## Ta₂Si (Pnma, #62), (100) surface, 16.8 Å film
DFT-LDA results
N(E) within ~0.2 eV of E_F: 0.575 states/eV per atom

## Sn2PtS6 (C2/m), sheet, 1 layer
r2SCAN+D3(BJ) results
electron affinity: 4.88 eV

## Y₂La₂Ge₂O (I4/mmm, #139), (100) surface, 4.5 Å film
HISS results
N(E) within ~0.2 eV of E_F: 0.673 states/eV per atom

## NiBaF₆ (R3̄m, #166), (112̄0) surface, 3.7 Å film
GGA-PBEsol results
electron affinity: 6.72 eV

## SnSi₁₀C (Pm, #6), neutral vacancy on the Si sublattice (VSi) (site 1 of 10), 48-atom cell, from the pure elements
r²SCAN results
energy of formation: 2.99 eV

## ordered Cd₀.₄Zn₀.₆S (Cm, #8), (010) surface, 7.8 Å film
r²SCAN results
surface energy: 0.48 J m-2

## Pt9ZnIn2 (P4/mmm)
MS1 results
N(E) within ~0.4 eV of E_F: 0.672 states/eV per atom

## Ga₂In₃Tl₃C₆ (Pm, #6)
HSE results
remark: doubtful: it includes the strain energy of another functional's geometry
E_form: 1.18 eV per atom